{"formula": "ordered SrTi0.5Zr0.5O3", "sg": "P4/mmm, No. 123", "xc": "DFT (LDA)", "remark": "doubtful: it includes the strain energy of another functional's geometry", "formation energy [eV/atom]": -3.57}
{"formula": "ordered In0.4Ga0.6As", "sg": "R3m, No. 160", "xc": "r2SCAN+rVV10", "remark": "doubtful: it includes the strain energy of another functional's geometry", "formation energy [eV/atom]": -0.36}
{"formula": "TaNb3Sb4", "sg": "Pmm2", "xc": "DFT (PBEsol)", "volume [Å³/atom]": 20.7}
{"formula": "InCu2ScO4", "sg": "P-3m1, No. 164", "xc": "WC", "formation energy [eV/atom]": -1.85}
{"formula": "VSnSe4", "sg": "P-3m1", "xc": "DFT (r2SCAN)", "magnetic moment [μB/atom]": 0.19}
{"formula": "In3GaSbP3", "sg": "R3m", "xc": "GW (G0W0 from PBE)", "calculated band gap [eV]": 0.56}
{"formula": "Sc2YN3", "sg": "Immm, No. 71", "xc": "DFT (LDA)", "shear modulus (Hill average) [GPa]": 153.8, "Young's modulus (Hill average) [GPa]": 369.0}
{"formula": "Au8Ca3", "sg": "Im-3m, No. 229", "case": "at 4.5 GPa", "xc": "MACE-MPA-0 (machine-learned potential)", "volume [Å³/atom]": 21.5}
{"formula": "L10 GaTi", "sg": "P4/mmm, No. 123", "case": "+2.4% uniaxial strain along [001]", "xc": "DFT (PBE)", "lowest optical phonon at the zone centre (negative if imaginary) [cm⁻¹]": 181.7}
{"formula": "FeV4TaO12", "sg": "Cmmm", "xc": "DFT (PBE)", "remark": "not the ground state", "lattice constant a [Å]": 6.505, "lattice constant b [Å]": 6.577, "lattice constant c [Å]": 8.761, "density [g/cm³]": 5.604, "mean distance to the nearest neighbour [Å]": 1.907}
{"formula": "MoZrO5", "sg": "Pm, No. 6", "case": "-1% biaxial strain in the (010) plane", "xc": "DFT (PBEsol)", "hole mass (harmonic mean over directions) [m_e]": 1.881, "energy relative to the unstrained cell [meV/atom]": 3.262, "mean in-plane stress, positive in tension [GPa]": -3.536}
{"formula": "SnGeSSe", "sg": "Pm", "xc": "rev-vdW-DF2", "volume [Å³/atom]": 24.1}
{"formula": "NbFeLiO4", "sg": "Imma, No. 74", "xc": "DFT (LDA)", "magnetic moment [μB/atom]": 0.57}
{"formula": "GeZn4O5", "sg": "R3m, No. 160", "xc": "DFT (r2SCAN)", "volume [Å³/atom]": 12.6}
{"formula": "VTaN2", "sg": "Imm2, No. 44", "case": "-4.5% uniaxial strain along [010]", "xc": "DFT (PBE)", "remark": "doubtful", "density of states within about 0.2 eV of the Fermi level [states/eV per atom]": 0.136}
{"formula": "RuFeSi4", "sg": "P4/mmm", "xc": "DFT (PBEsol)", "calculated band gap [eV]": 0.00}